Computed values

According to HSE06 ΔSCF on r2SCAN geometries, interstitial Ga in beta-Ga2O3 (space group C2/m) (charge +1, atom: Ga with 4 O at 1.79 to 1.93 Å, 2.7 Å from the defect) (remark: such values missed their lab check, which had only other elements) has a core-level Ga 2p binding-energy shift (relative to the same site in the perfect crystal) of 0.53 eV and a core-level Ga 2p binding-energy shift (relative to the mean over Ga's sites in the perfect crystal) of 0.58 eV.
At the r2SCAN ΔSCF level, a Ga atom (neighbours O at 1.81, 1.84 and 1.87 Å; H at 1.63 Å; nearest metal Zn at 3.03 Å; 1.63 Å from the defect) at an O vacancy holding one H (charge +1; as H on metal; the missing O was bonded to 2 In and 1 Ga; nearest metals Ga at 1.8 Å, In at 2.3 Å, In at 2.7 Å, Zn at 3.2 Å and In at 3.5 Å) in a-InGaZnO4 at a low density of 4.75 g/cm³ (remark: not checked against measurements; a learned potential made the glass; without the cell's charged background, about 0.2 eV higher per unit of positive charge) shows a core-level Ga 2p binding-energy shift (relative to its element's mean in the defect-free film) of 0.45 eV.
At the HSE06 ΔSCF on r2SCAN geometries level, Ta(Ga) in wurtzite GaN (space group No. 186) (charge +2, atom: Ga with 4 N at 1.92 to 2.03 Å, 3.3 Å from the defect) (remark: such values missed their lab check, which had only other elements) shows a core-level Ga 2p binding-energy shift (relative to the perfect crystal) of 0.96 eV.
According to LAK ΔSCF on r2SCAN geometries, the nearest metal to an H on metal at interstitial H (charge -1) in amorphous InGaZnO_x (In/Ga/Zn molar ratio 2/3/1) (remark: not checked against measurements; a learned potential made the glass; without the cell's charged background, about 0.2 eV higher per unit of positive charge; most sites include a lasting rearrangement of the glass; most sites probably have a lower form) has a core-level Ga 2p binding-energy shift (relative to its element's mean in the defect-free film, mean over 4 sites where that is Ga) of -0.28 eV, a core-level Ga 2p binding-energy shift (relative to its element's mean in the defect-free film, lowest of 4 sites where that is Ga) of -0.44 eV and a core-level Ga 2p binding-energy shift (relative to its element's mean in the defect-free film, highest of 4 sites where that is Ga) of -0.11 eV.
At the r2SCAN ΔSCF level, the nearest metal to an H on metal at an O vacancy holding one H (charge +1) in amorphous oxide of Ga and Zn in the atomic ratio 1:2 (remark: not checked against measurements; a learned potential made the glass; without the cell's charged background, about 0.2 eV higher per unit of positive charge; some sites include a lasting rearrangement of the glass) shows a core-level Ga 2p binding-energy shift (relative to its element's mean in the defect-free film, mean over 4 sites where that is Ga) of 0.08 eV, a core-level Ga 2p binding-energy shift (relative to its element's mean in the defect-free film, lowest of 4 sites where that is Ga) of -0.07 eV and a core-level Ga 2p binding-energy shift (relative to its element's mean in the defect-free film, highest of 4 sites where that is Ga) of 0.23 eV.
According to r2SCAN ΔSCF, the nearest metal to an H on metal at an O vacancy holding one H (charge +1) in amorphous InGaZnO_x (In/Ga/Zn molar ratio 4/2/3) (remark: not checked against measurements; a learned potential made the glass; without the cell's charged background, about 0.2 eV higher per unit of positive charge; some sites include a lasting rearrangement of the glass) has a core-level Ga 2p binding-energy shift (relative to its element's mean in the defect-free film, mean over 7 sites where that is Ga) of 0.30 eV, a core-level Ga 2p binding-energy shift (relative to its element's mean in the defect-free film, lowest of 7 sites where that is Ga) of 0.17 eV, a core-level Ga 2p binding-energy shift (relative to its element's mean in the defect-free film, highest of 7 sites where that is Ga) of 0.54 eV, a core-level Zn 2p binding-energy shift (relative to its element's mean in the defect-free film, mean over 4 sites where that is Zn) of 0.39 eV, a core-level Zn 2p binding-energy shift (relative to its element's mean in the defect-free film, lowest of 4 sites where that is Zn) of 0.29 eV and a core-level Zn 2p binding-energy shift (relative to its element's mean in the defect-free film, highest of 4 sites where that is Zn) of 0.48 eV.
According to HSE06 ΔSCF on r2SCAN geometries, a Ga atom (neighbours O at 1.84, 1.85 and 1.89 Å; H at 1.59 Å; nearest metal In at 2.99 Å; 1.59 Å from the defect) at an O vacancy holding one H (charge +1; as H on metal; the missing O was bonded to 3 In and 1 Ga; nearest metals Ga at 1.8 Å, In at 2.3 Å, In at 2.4 Å, In at 2.8 Å and In at 3.7 Å) in amorphous oxide of In and Ga in the atomic ratio 3:1 (remark: not checked against measurements; a learned potential made the glass; without the cell's charged background, about 0.2 eV higher per unit of positive charge) has a core-level Ga 2p binding-energy shift (relative to its element's mean in the defect-free film) of 0.33 eV.
At the LAK ΔSCF on r2SCAN geometries level, a Ga atom (neighbours O at 1.83, 1.84, 1.84 and 1.92 Å; nearest metal Zn at 2.74 Å) in amorphous oxide of Ga and Zn in the atomic ratio 1:1 (defect-free, melt-quenched sample 2) (remark: not checked against measurements; a learned potential made the glass) shows a core-level Ga 2p binding-energy shift (relative to its element's mean in the defect-free film) of 0.04 eV.